Simulation summary

Bi3ScTi3O12 (Pc) by r2SCAN meta-GGA -> b-axis hole mass m$_{h}$,b 3.1 m_0, c-axis hole mass m$_{h}$,c 6.3 m_0
C$_{4}$H$_{3}$N$_{2}$O$_{3}$PZn (P2$_{1}$/c) by r²SCAN+rVV10 -> hole effective mass at 9° from the a* axis 1.5 m_0, hole effective mass at 9° from the c axis 5.0 m_0, b-axis hole mass m$_{h}$,b 26 m_0
CrLiNa$_{2}$Cl$_{6}$ (R3) by r²SCAN+U -> effective mass of holes in the a–b plane 6.3 m_0, c-axis hole mass m$_{h}$,c 7.1 m_0
C$_{12}$H$_{12}$Br$_{4}$N$_{2}$O$_{4}$ (C2/c) by r²SCAN+rVV10 -> b-axis hole mass m$_{h}$,b 1.2 m_0, c-axis hole mass m$_{h}$,c 2.2 m_0
Bi$_{2}$SeCl$_{2}$ (C2/m) by r²SCAN+rVV10 -> hole effective mass along a direction 19° from [101] 0.58 m_0, b-axis hole mass m$_{h}$,b 0.69 m_0, hole effective mass along a direction 18° from [10$\bar{1}$] 2.6 m_0
Li2FeTeO6 (P1) by r²SCAN+U -> effective mass of holes at 21° to the ac-plane normal 3.4 m_0, hole effective mass along a direction 15° from [1$\bar{1}$$\bar{1}$] 13 m_0, hole effective mass m$_{h}$* at 4° from [100] 32 m_0
LaAgC$_{2}$O$_{6}$ (C2/c) by r2SCAN meta-GGA -> hole effective mass along a direction 9° from [101] 6.9 m_0, hole effective mass along a direction 10° from [10$\bar{1}$] 21 m_0, b-axis hole mass m$_{h}$,b 36 m_0
BaGa$_{2}$O$_{4}$ (barium gallate) (Ama2) by r2SCAN meta-GGA -> m*$_{h}$,a 1.8 m_0, b-axis hole mass m$_{h}$,b 3.1 m_0, c-axis hole mass m$_{h}$,c 8.9 m_0
GaAu$_{2}$NiO$_{6}$ (C2/c) by r²SCAN+U -> b-axis hole mass m$_{h}$,b 1.3 m_0, hole effective mass m$_{h}$* at 9° from [100] 5.2 m_0, hole effective mass at 9° from the c* axis 7.8 m_0
ZnSr$_{2}$O$_{2}$Cl$_{2}$ (I4/mmm) by r2SCAN meta-GGA -> effective mass of holes in the a–b plane 0.49 m_0
C$_{5}$H$_{8}$N$_{4}$OS (P2$_{1}$/c) by r²SCAN+rVV10 -> m*$_{h}$,a 6.4 m_0, b-axis hole mass m$_{h}$,b 7.6 m_0, c-axis hole mass m$_{h}$,c 31 m_0
C6H14F4HfN2O2 (C2/c) by r²SCAN+rVV10 -> hole effective mass at 2° from the c* axis 7.2 m_0, b-axis hole mass m$_{h}$,b 20 m_0, hole effective mass m$_{h}$* at 2° from [100] 33 m_0
UTl$_{2}$Se$_{2}$S$_{2}$ (Immm) by r²SCAN+rVV10 -> m*$_{h}$,a 0.64 m_0, c-axis hole mass m$_{h}$,c 0.82 m_0, b-axis hole mass m$_{h}$,b 3.2 m_0
C$_{8}$H$_{8}$Cl$_{2}$N$_{4}$ (P$\bar{1}$) by r²SCAN+rVV10 -> effective mass of holes at 20° to the ac-plane normal 2.3 m_0, hole effective mass m$_{h}$* at 6° from [100] 3.6 m_0, out-of-plane hole effective mass (⊥ ab) 7.2 m_0
MoTaCa$_{2}$O$_{6}$ (P2$_{1}$/m) by r²SCAN+U -> b-axis hole mass m$_{h}$,b 1.5 m_0, hole effective mass m$_{h}$* at 9° from [100] 10 m_0, hole effective mass at 9° from the c* axis 25 m_0
VHfF$_{6}$ (C2/m) by r²SCAN+U -> hole effective mass at 2° from the a* axis 16 m_0, b-axis hole mass m$_{h}$,b 21 m_0, hole effective mass at 2° from the c axis 22 m_0